First-principles data

RbSrAsO3 (P213, no. 198) was studied in PBEsol, where its calculated smallest direct gap equals 4.15 eV.
Within HSEsol, Al4SiTe4 (I-4, no. 82) (remark: without LO-TO splitting) is found to have a highest-frequency Γ mode without LO–TO splitting of 440 cm⁻¹.
The (20-21) surface of SrMg2As2 (P-3m1) was studied in r2SCAN+rVV10, where its γ_surf equals 0.9 J/m^2.
Cu5ZnO8 (I-4m2, no. 119) was studied in r2SCAN+U, where its calculated Eg equals 0.9 eV.
CuCoO2 delafossite (temperature: 600, bands: hse06, doping: 21) was studied in Boltzmann transport at a constant relaxation time (r2SCAN's bands fitted to HSE06's, with spin-orbit coupling), where its p-type Seebeck coefficient S (CRTA, p = 10²¹ cm⁻³, T = 600 K) equals 295 μV K⁻¹, its inertial (conductivity) effective mass at 10²¹ holes/cm³ and 600 K equals 2.81 m₀, its Nv*K* (p = 10²¹ cm⁻³, T = 600 K) equals 7.3, its maximum p-type power factor at 600 K (τ = 10 fs) equals 87.3 μW/(cm K²), its peak thermoelectric power factor (PF) for holes along the most favourable axis at 600 K with a constant relaxation time of 10 fs equals 128.0 μW/(cm K²) and its peak σS² along the most favourable axis relative to σS² along the least favourable axis at equal p-type doping (600 K) equals 20.1.
Sc3TiB8 (P6/mmm, no. 191) (element: Ti) was studied in a learned potential, harmonic, on a structure that the potential relaxed and DFT didn't, where its minimum optical mode frequency at Γ from a machine-learning force field (MLFF, imaginary modes negative) equals 281 cm⁻¹, its MLIP highest zone-center phonon frequency without the non-analytical correction equals 856 cm⁻¹, its lowest phonon frequency at cell-doubling wavevectors from a machine-learning potential (negative if imaginary) equals 208 cm⁻¹, its frequency of the most unstable phonon mode with a machine-learned interatomic potential (negative, or 0 if all modes are stable) equals 0 cm⁻¹, its maximum phonon frequency (machine-learning potential) equals 868 cm⁻¹ and its ⟨ωph⟩ (ML potential) equals 511 cm⁻¹.
ordered Mg0.5Cd0.5Sb2 (C2, no. 5) was studied in strained cells' levels (r2SCAN, without spin-orbit coupling), where its electron deformation potential equals 2.1 eV.
TaCoGe (F-43m, no. 216) was studied in r²SCAN, where its density ρ equals 11.43 g/cm³, its energy relative to competing phases equals -202 meV per atom and its cohesive energy (E_coh) equals 5.99 eV/atom.